Calculated properties

Within DFT (r2SCAN), Ni₅Cu₁₀C₂ in No. 164 (remark: the magnetic order is undecided) is found to have a net magnetic moment of 0.05 μB per atom.
NiTcSbO₇ in No. 147 was studied in r2SCAN+U+rVV10, where its net magnetic moment equals 0.00 μB per atom.